Calculated properties

clean TiN(100) surface, Mo(CO)6 adsorbed on a full inhibitor layer of octylphosphonic acid (bound by OctPO3H2 → PC8H18O3* + ½ H2; 5.0 per nm²), less one molecule per cell,, 1.78 nm² cell, gas at 10 Pa / transition-state theory on r2SCAN+rVV10 (remark: not checked against measurements; with estimated vibrations) / log10 of the equilibrium fractional coverage by the intact molecule at 250 °C, ignoring reactions: -7.7
bare copper(111), tricarbonyl(1,3-cyclohexadiene)ruthenium adsorbed on a full inhibitor layer of 3-hexyne (bound by hexyne → C6H9* + ½ H2; 2.7 per nm²), 1.48 nm² cell, gas at 10 Pa / transition-state theory on optB88-vdW//r2SCAN+rVV10 (remark: not checked against measurements; with estimated vibrations) / log10 of the equilibrium fractional coverage by the intact molecule at 250 °C, ignoring reactions: -8.7
bare molybdenum(110), MoCl5 adsorbed on a full inhibitor layer of hexanethiol (bound by HexSH → C6H13S* + ½ H2; 5.9 per nm²), less one molecule per cell,, 1.54 nm² cell, gas at 10 Pa / transition-state theory on rev-vdW-DF2//r2SCAN+rVV10 (remark: not checked against measurements; it binds more strongly between the inhibitors; the adsorbed precursor is ionized, so this holds only at about one per cell; the reference layer relaxed to a lower form; with estimated vibrations) / log10 of the equilibrium fractional coverage by the intact molecule at 400 °C, ignoring reactions: -3.1
amorphous Si3N4 with surface densities of 4.3 NH2 and 4.3 NH per nm², (cyclopentadienyl)tris(dimethylamido)hafnium adsorbed on a full inhibitor layer of octylphosphonic acid (bound by OctPO3H2 + NH2* → PC8H18O3* + NH3; 4.3 per nm²), 1.16 nm² cell, gas at 10 Pa / transition-state theory on r2SCAN+rVV10 (remark: not checked against measurements; one patch of a glass that a learned potential made; the slab has a lower form; with estimated vibrations) / log10 of the equilibrium fractional coverage by the intact molecule at 250 °C, ignoring reactions: -10.4